According to HSE06 on r²SCAN geometries, an O atom (bonded to 3 In; 3.12 Å from the defect) at interstitial H (charge -1; as a hydroxyl; nearest metals Ga at 2.4 Å, Ga at 2.4 Å, In at 2.6 Å, In at 2.7 Å and In at 2.9 Å) in amorphous InGaZnO4 (cooled at 3 K/ps) (remark: such values missed their lab check; a learned potential made the glass; metals trap two of the electrons, and in HSE06 such forms are almost never as stable as charge +1) has a nuclear quadrupole coupling constant C_Q of ¹⁷O of 4.53 MHz.